Within ωB97M-V/SMD//B3LYP-D4 with 12 explicit outer waters, [Ga(NH₂OH)₂(H₂O)₄]3+ in water (octahedral, singlet, ligand bound by 2 O on N, protonated at amine N ×2; ligand, in any protonation state: hydroxylamine) is found to have a net intrinsic atomic orbital charge of the outer-sphere water molecules of 0.75 e.
[Fe(HP₂O₇)(OH)(H₂O)₃]- (solvent: water) (octahedral, sextet, ligand bound by 2 phosphoryl O, protonated at phosphoryl O; ligand, in any protonation state: pyrophosphate) was studied in ωB97M-V/SMD//B3LYP-D4 with 12 explicit outer waters, where its net intrinsic atomic orbital charge of the outer-sphere water molecules equals -0.11 e.
Within ωB97M-V/SMD//B3LYP-D4 with 12 explicit outer waters, [Ru(C₉H₆NO)(H₂O)₄]2+ (solvent: water) (octahedral, doublet, ligand bound by 1 phenolic O and 1 ring N; ligand, in any protonation state: 8-hydroxyquinolinate) is found to have a net intrinsic atomic orbital charge of the outer-sphere water molecules of 0.53 e.
[HfF₂(OH)₃(H₂O)]- (solvent: water) (octahedral, singlet) was studied in ωB97M-V/SMD//B3LYP-D4 with 12 explicit outer waters, where its net intrinsic atomic orbital charge of the outer-sphere water molecules equals -0.26 e.
Within ωB97M-V/SMD//B3LYP-D4 with 12 explicit outer waters, [WO₂(H₂PO₄)(OH)(H₂O)₂] dissolved in water (octahedral, singlet, ligand bound by 1 phosphoryl O, protonated at phosphoryl O ×2; ligand, in any protonation state: phosphate) is found to have a net intrinsic atomic orbital charge of the outer-sphere water molecules of 0.27 e.
[Ga(HO₂)(H₂O)₅]2+ (solvent: water) (octahedral, singlet, ligand bound by 1 O, protonated at O; ligand, in any protonation state: peroxide) was studied in ωB97M-V/SMD//B3LYP-D4 with 12 explicit outer waters, where its net intrinsic atomic orbital charge of the outer-sphere water molecules equals 0.72 e.
Within ωB97M-V/SMD//B3LYP-D4 with 12 explicit outer waters, aqueous [SnF3(OH)2(H2O)]⁻ (octahedral, singlet) is found to have a net intrinsic atomic orbital charge of the outer-sphere water molecules of -0.19 e.
aqueous [Ge(C2H3O2)(C2H4O2)(OH)3] (trigonal bipyramidal, singlet, ligand bound by 2 carboxyl O, protonated at carboxyl O; ligand, in any protonation state: acetate) was studied in ωB97M-V/SMD//B3LYP-D4 with 12 explicit outer waters, where its net intrinsic atomic orbital charge of the outer-sphere water molecules equals -0.03 e.
[TiOCl₂(OH)(H₂O)₂]- (solvent: water) (octahedral, singlet) was studied in ωB97M-V/SMD//B3LYP-D4 with 12 explicit outer waters, where its net intrinsic atomic orbital charge of the outer-sphere water molecules equals -0.07 e.
Within ωB97M-V/SMD//B3LYP-D4 with 12 explicit outer waters, NbOCl₂(OH)₃²⁻ (aq) (octahedral, singlet) is found to have a net intrinsic atomic orbital charge of the outer-sphere water molecules of -0.47 e.
[In(C₆H₅O₂)(H₂O)₅]2+ (solvent: water) (octahedral, singlet, ligand bound by 1 phenolic O, protonated at phenolic O; ligand, in any protonation state: catecholate) was studied in ωB97M-V/SMD//B3LYP-D4 with 12 explicit outer waters, where its net intrinsic atomic orbital charge of the outer-sphere water molecules equals 0.65 e.
[Cr(NH₃)₂(H₂O)₄]3+ in water (octahedral, quartet) was studied in ωB97M-V/SMD//B3LYP-D4 with 12 explicit outer waters, where its net intrinsic atomic orbital charge of the outer-sphere water molecules equals 0.78 e.
[Cr(C₂H₃N₃)(H₂O)₅]3+ in water (octahedral, quartet, ligand bound by 1 ring N, protonated at ring N; ligand, in any protonation state: 1,2,4-triazole) was studied in ωB97M-V/SMD//B3LYP-D4 with 12 explicit outer waters, where its net intrinsic atomic orbital charge of the outer-sphere water molecules equals 0.91 e.
Within ωB97M-V/SMD//B3LYP-D4 with 12 explicit outer waters, [WO₂(C₆H₅O₃)(OH)(H₂O)] dissolved in water (octahedral, singlet, ligand bound by 1 carbonyl O and 1 phenolic O; ligand, in any protonation state: maltolate) is found to have a net intrinsic atomic orbital charge of the outer-sphere water molecules of 0.04 e.
[Mn(NH₃)₂(H₂O)₄]3+ in water (octahedral, quintet) was studied in ωB97M-V/SMD//B3LYP-D4 with 12 explicit outer waters, where its net intrinsic atomic orbital charge of the outer-sphere water molecules equals 0.68 e.
Within ωB97M-V/SMD//B3LYP-D4 with 12 explicit outer waters, [In(C₁₀H₁₂N₂O₈)(H₂O)₂]- (solvent: water) (dodecahedral, singlet, ligand bound by 2 amine N and 4 carboxyl O; ligand, in any protonation state: ethylenediaminetetraacetate) is found to have a net intrinsic atomic orbital charge of the outer-sphere water molecules of -0.28 e.